Calculated properties

monoclinic Ca2CdI5Br (Cm, #8) was studied in r2SCAN+D3(BJ), where its average distance from I to its 3 nearest neighbors equals 3.082 Å and its average distance from Br to its 3 nearest neighbors equals 2.894 Å. Within HSE06, monoclinic Sn4AsIBr4 (Cm, #8) is found to have an average distance from I to its 3 nearest neighbors of 3.149 Å and an average distance from Br to its 3 nearest neighbors of 3.028 Å. Within r²SCAN, monoclinic Ba4PI2Br3 (Cm, #8) is found to have an average distance from I to its 3 nearest neighbors of 3.485 Å and an average distance from Br to its 3 nearest neighbors of 3.283 Å. Within r2SCAN+D3(BJ), monoclinic ordered BiSeI0.75Br0.25 (Cm, #8) is found to have an average distance from I to its 3 nearest neighbors of 3.260 Å and an average distance from Br to its 3 nearest neighbors of 3.112 Å.